Ti$_{5}$Tl$_{3}$ (Cmmm) was studied in PET-OMat-S (machine-learned potential), where its volume equals 19 Å³ per atom.
Cu$_{2}$InAlTe$_{4}$ (I$\bar{4}$2m) was studied in GGA-PBEsol (remark: without LO-TO splitting), where its top zone-centre optical mode equals 325 1/cm.
Substitutional indium on the magnesium site in MgY$_{3}$Zn$_{4}$ (R$\bar{3}$m) (1/4 substitution) was studied in PET-OMat-S (machine-learned potential), where its energy of substitution equals -0.1 eV.
A neutral As vacancy (next to 3 Al and 1 Ga) in GaAl3PAs3 (P3m1) (32-atom cell, from the pure elements) was studied in DFT-LDA (remark: doubtful: it includes the strain energy of another functional's geometry), where its formation enthalpy equals 3.9 eV.
The (010) surface of MnFe3Co2 (Cmmm) (11.9 Å film) was studied in GGA-PBEsol, where its electron work function equals 4.9 eV.
Within PET-OMat-S (machine-learned potential), V$_{2}$OH$_{2}$F$_{2}$ (C2/c) is found to have a G$_{Hill}$ of 32.09 GPa, an isotropic Young's modulus in the Voigt–Reuss–Hill (VRH) scheme of 81.39 GPa, a Γ-point frequency of the computational cell's topmost phonon branch of 1633 1/cm, a Poisson's ratio from the Hill-averaged bulk and shear moduli of 0.268, an aggregate compressional wave velocity V$_{P}$ of 5.635 km/s and a transverse acoustic velocity v$_{T}$ in polycrystalline form of 3.172 km/s.
Within DFT-LDA, Ga substituting for Mg in Mg2ZrO4 (I41/amd) (1 in 8) (remark: doubtful: it includes the strain energy of another functional's geometry) is found to have an energy of substitution of 4.4 eV.
YSi$_{2}$TaO$_{8}$ (I$\bar{4}$m2) was studied in DFT-LDA, where its theoretical E$_{gap}$ equals 3.4 eV.
Ca2MgWN4 (Pmn21) was studied in optB86b-vdW, where its theoretical E$_{gap}$ equals 2.6 eV.
Within HSEsol, a Ti$_{6}$C$_{2}$O(001) slab (P4$_{2}$/mnm) (9.2 Å thick film) (remark: doubtful: it includes the strain energy of another functional's geometry) is found to have a surface formation energy of 3.5 J m⁻².
a RbNaSe(100) slab (P4/nmm) (7.2 Å thick film) was studied in GGA-PBEsol, where its electron affinity equals 2.2 eV.
Ca$_{3}$Ni$_{7}$Si$_{2}$ (C2/m) was studied in BEEF-vdW, where its DOS near E$_{F}$ (about ±0.4 eV) equals 0.555 states/eV per atom.
A neutral potassium vacancy (4-fold site) in K$_{3}$LiIrO$_{4}$ (C2/c) (cell size N$_{atoms}$ = 36) was studied in HSE, where its theoretical largest gap near E$_{F}$ equals 1.414 eV, its theoretical energy of the lowest unoccupied state relative to the highest occupied state equals 0.060 eV, its net spin magnetisation per cell equals 11 μ_B and its largest local magnetic moment (spin contribution) equals 1.430 μ_B.
Cu$_{4}$Ge (P4/nbm) was studied in PET-OMAD-S (machine-learned potential) (remark: doubtful: it relaxed to a cell whose proportions differ from the given one's by over 8%), where its formation energy from the elements equals 0.1 eV per atom.
Within r²SCAN, Pb6Sn2TeS3Se4 (Cm) is found to have a volume of 29 Å³ per atom.
Within r²SCAN, the (001) surface of Co5Ga6 (Immm) (12.0 Å film) is found to have an electron work function of 4.8 eV.
Within r²SCAN, a film, in (010) orientation, of Mg$_{5}$CdS$_{6}$ (parent-cubic {110} orientation, thickness of about 11 Å, with replacement of the outermost sulfur by tellurium) is found to have an E$_{vac}$ − E$_{VBM}$ of 4.0 eV.
Substitutional lanthanum on the yttrium site in Mg$_{2}$YPd$_{3}$ (P4/mmm) (1/4 substitution) was studied in SevenNet-0 (machine-learned potential), where its energy of substitution equals 0.4 eV.
The (100) surface of CaZn3Ge2 (C2/m) (21.5 Å film) was studied in r²SCAN, where its DOS near E$_{F}$ (about ±0.2 eV) equals 0.240 states/eV per atom.
Substitutional cadmium on the aluminum site in In$_{2}$Al (C2/c) (1/8 substitution) was studied in HSE (remark: doubtful), where its DOS near E$_{F}$ (about ±0.4 eV) equals 0.360 states/eV per atom.
a NbAu$_{2}$(001) slab (Cmcm) (9.6 Å thick film) was studied in DFT-LDA (remark: doubtful: it includes the strain energy of another functional's geometry), where its surface formation energy equals 1.5 J m⁻².
an ordered In$_{0.5}$Ga$_{0.5}$O(11$\bar{2}$0) slab (R$\bar{3}$m) (6.0 Å thick film) was studied in GGA-PBEsol, where its surface formation energy equals 1.2 J m⁻².
Ti$_{3}$Au$_{3}$Zn$_{3}$AlGa$_{2}$ (P$\bar{1}$) was studied in PET-OMAD-S (machine-learned potential), where its G$_{Hill}$ equals 47.62 GPa, its isotropic Young's modulus in the Voigt–Reuss–Hill (VRH) scheme equals 126.7 GPa, its Γ-point frequency of the computational cell's topmost phonon branch equals 337.3 1/cm, its mixing energy relative to TiAuZnGa and TiAuZnAl in the Pmmm structure equals 0.913 meV/atom, its Poisson's ratio from the Hill-averaged bulk and shear moduli equals 0.330 and its aggregate compressional wave velocity V$_{P}$ equals 4.353 km/s.
Within optPBE-vdW, Ca substituting for Ba in BaIrGe (P213) (1 in 8) is found to have an energy of substitution of 0.2 eV.